Computed values

Compound & Symmetry & System & Functional & Remark & Result \\
\hline
Sn$_{4}$GeSi$_{3}$ & R3m & - & DFT (LDA) & doubtful: the average over energy may be far from the value at the Fermi level itself, and can even change the other way & DOS within ~0.4 eV of E$_{F}$ 0.160 states/eV per atom \\
cubic NbHfK2O6 & Fm-3m, #225 & cesium incorporated on the potassium sublattice, 1-in-8 replacement & r2SCAN+SOC & - & DOS within ~0.4 eV of E$_{F}$ 0.528 states/eV per atom \\
HfZrAu2 & P4mm & neutral O interstitial, 32-atom cell & r2SCAN+rVV10 & - & DOS within ~0.4 eV of E$_{F}$ 0.454 states/eV per atom \\
TiTa$_{3}$Co$_{8}$ & P-4m2 & - & r2SCAN+rVV10 & - & DOS within ~0.4 eV of E$_{F}$ 1.073 states/eV per atom; spin polarisation near the Fermi level 1.45 %; max. atomic spin moment m$_{s}$ 1.510 Bohr magnetons \\
Ta$_{2}$W$_{4}$Mo & R-3m & - & DFT-r2SCAN & - & DOS within ~0.4 eV of E$_{F}$ 0.386 states/eV per atom \\
MgGa$_{3}$ & I4/mmm & V$_{\mathrm{Ga}}^{0}$ defect (site 1 of 2), 36-atom supercell & DFT-HSE06 & - & DOS within ~0.4 eV of E$_{F}$ 0.338 states/eV per atom \\
γ-molybdenum monocarbide & - & Na$_{\mathrm{Mo}}$ defect, 1 of 18 replaced & r2SCAN+SOC & - & DOS within ~0.4 eV of E$_{F}$ 0.293 states/eV per atom \\
FeCo$_{8}$Ni & Pm & Ag$_{\mathrm{Fe}}$ defect, 1 of 4 replaced & DFT-PBEsol & - & DOS within ~0.4 eV of E$_{F}$ 1.038 states/eV per atom; spin polarisation near the Fermi level -46.03 %; total magnetization of the cell 60.58 Bohr magnetons; max. atomic spin moment m$_{s}$ 2.453 Bohr magnetons \\
Sc6CuTe2 & P-62m & neutral Cu-on-Te antisite, 27-atom cell & AM05 & - & DOS within ~0.4 eV of E$_{F}$ 1.289 states/eV per atom \\
Ti$_{3}$WCo$_{2}$ & P4/mmm & V$_{\mathrm{Co}}^{0}$ defect, 24-atom supercell & DFT-r2SCAN & - & DOS within ~0.4 eV of E$_{F}$ 0.878 states/eV per atom \\
Hf$_{3}$ZnO & Cmcm & Ni$_{\mathrm{Zn}}$ defect, 1 of 6 replaced & vdW-DF-cx & - & DOS within ~0.4 eV of E$_{F}$ 0.655 states/eV per atom \\
Y3AlN & Pm-3m & In substituting for Al, 1 in 8 & DFT-HSE06 & - & DOS within ~0.4 eV of E$_{F}$ 0.338 states/eV per atom \\
NiPt & Pmc21 & Mn substituting for Ni (next to 6 Ni and 6 Pt), 1 in 12 & DFT-PBEsol & - & DOS within ~0.4 eV of E$_{F}$ 1.450 states/eV per atom; spin polarisation near the Fermi level -27.50 %; total magnetization of the cell 12.22 Bohr magnetons; max. atomic spin moment m$_{s}$ 3.204 Bohr magnetons \\
Mg$_{2}$Pd$_{3}$Sb & P-3m1 & Mg$_{\mathrm{Sb}}^{0}$ defect, 36-atom supercell & LDA (VWN) & - & DOS within ~0.4 eV of E$_{F}$ 0.367 states/eV per atom \\
hcp ruthenium metal & P6$_{3}$/mmc & - & WC & - & DOS within ~0.4 eV of E$_{F}$ 0.814 states/eV per atom \\
La$_{6}$GeAs$_{3}$S$_{2}$ & P-1 & V$_{\mathrm{As}}^{0}$ defect (site 1 of 2), 36-atom supercell & DFT-r2SCAN & - & DOS within ~0.4 eV of E$_{F}$ 0.365 states/eV per atom \\